Computed values

SiHCl3* dissociation to SiCl3* + H* at the (110) surface of molybdenum by rev-vdW-DF2 (remark: not checked against measurements) -> energy of reaction with all species adsorbed separately -2.13 eV
bare Ru(0001), reaction RuO4 → RuO3* + O* at a full inhibitor layer of methanesulfonic acid (bound by MeSO3H → CH3SO3* + ½ H2; 5.7 per nm²), 1.57 nm² cell by rev-vdW-DF2//r2SCAN+rVV10 (remark: not checked against measurements; includes a rearrangement of the surface; its electronic state is in doubt; the inhibitors move aside, over an unknown barrier) -> energy of the adsorbed products relative to the separated reactants -1.68 eV
SiBrI2(ads) → SiBrI(ads) + I(ads) on C54-TiSi2(131) (Si/Ti termination, a < b < c) by optB88-vdW//rev-vdW-DF2 (remark: not checked against measurements; a bond is so stretched that an adsorbate may be little more than its pieces) -> energy of reaction with all species adsorbed separately -1.16 eV
the reaction Ir(CH2CHCH2)* + O* → Ir(CH2CHCH)* + OH* on Ir(211) by r2SCAN+rVV10//rev-vdW-DF2 (remark: this method puts whole depositions too far uphill) -> energy of reaction with all species adsorbed separately -0.09 eV
bare (111) face of copper, reaction C2H5S* + H2O → EtSH + OH* at a full inhibitor layer of ethanethiol (bound by EtSH → C2H5S* + ½ H2; 6.1 per nm²), 1.48 nm² supercell by RPBE//r2SCAN+rVV10 (remark: r2SCAN+rVV10 missed its lab check on layers' densities and losses) -> energy of the adsorbed products relative to the separated reactants 1.73 eV, reaction energy to the fully separated products, referenced to the separated reactants 1.02 eV, annealed-surface reaction energy, separated reactants to separated products 0.50 eV, reaction energy for desorption of the gaseous product -0.71 eV
α-cristobalite SiO2(101) slab terminated by 4.9 single Si–OH groups per nm² of surface, etch step (*O)3SnF + HF(g) → (*O)2SnF2···*OH (HF adding across the Sn-O back bond; Sn in place of the reacting Si atom), 1.63 nm² surface cell by rev-vdW-DF2//r2SCAN+rVV10 (remark: not checked against measurements) -> ΔE_rxn from isolated reactants to product -0.72 eV
bare monoclinic HfO2(-111), etch step HBr(g) → Br (on 1 Hf) + H (on 1 O) (HBr splitting its H-Br bond, starting over Hf and O), 1.31 nm² cell by r2SCAN+rVV10 (remark: not checked against measurements) -> reaction energy referenced to the separated reactants -2.24 eV
the reaction SiHN(CH3)2* → N(CH3)2* + SiH* on Ni/Si-terminated NiSi(111) by rev-vdW-DF2 (remark: not checked against measurements) -> energy of reaction with all species adsorbed separately -0.39 eV
loss of one H atom from adsorbed CH3CCHCCH2 to the Al/Sc-terminated Al3Sc(111) surface, leaving CH2CCHCCH2* and H* by RPBE//rev-vdW-DF2 (remark: not checked against measurements) -> energy of reaction with all species adsorbed separately 0.31 eV
N2H4* dissociation to 2 NH2* on Rh(111) by r2SCAN+rVV10//rev-vdW-DF2 (remark: not checked against measurements; the slab's lower magnetic state isn't used) -> energy of reaction with all species adsorbed separately -1.44 eV
a-Si3N4 slab terminated by NH2 (4.3 nm⁻²) and NH (4.3 nm⁻²), reaction N-[C2H6ClSi]* + HfCl4 → N-HfCl3* + [C2H6ClSi]Cl at a full inhibitor layer of dichlorodimethylsilane (bound by SiMe2Cl2 + H* → SiC2H6Cl* + HCl; 2.6 per nm²), less one molecule per cell,, 1.16 nm² supercell by HSE06-D3(BJ)//r2SCAN+rVV10 (remark: not checked against measurements; its edge-sharing tetrahedra may be unusually reactive; one patch of a glass that a learned potential made; the slab has a lower form) -> reaction energy to the fully separated products, referenced to the separated reactants 0.34 eV
Cu2O(100) with 5.6 bridging OH per nm² (a model of copper's native oxide), carrying the product of O-H* + MoCl5 → O-MoCl4* + HCl, reaction MoCl4* + H2 → MoHCl3* + HCl, 1.43 nm² supercell by HSE06-D3(BJ)//r2SCAN+rVV10 (remark: not checked against measurements; its electronic state is in doubt) -> energy of the adsorbed products relative to the separated reactants 0.96 eV, reaction energy to the fully separated products, referenced to the separated reactants 1.30 eV, reaction energy for desorption of the gaseous product 0.34 eV